Simulation summary

- MgSeO4 in Cmcm: r2SCAN meta-GGA calculated Eg^dir 4.16 eV
- PaYLiS4 in Imma: HSE06 hybrid DFT calculated Eg^dir 1.59 eV